Simulation summary

triclinic Ni₃Cu₃Pt₄Ir₄ in P1, triclinic
functional: DFT (PBEsol)
V/N: 13.1 Å^3/atom

Zr2InAl in I4/mmm, (100) surface, 8.6 Å film
functional: hybrid DFT (HSE06)
electronic density of states near the Fermi level (within about 0.2 eV): 0.725 states/eV per atom

monoclinic HfSTe in P2/m, monoclinic, two-dimensional structure, layer count 2
functional: HSE06+D3(BJ)
calculated band gap E_g: 0.00 eV

MgLa3AlS7 in P63, Se substituting for S (site 3 of 3), 1 in 14
functional: hybrid DFT (HSE06)
calculated widest DOS gap near the Fermi level E_F: 3.398 eV
calculated ε(lowest unoccupied) − ε(highest occupied): 3.398 eV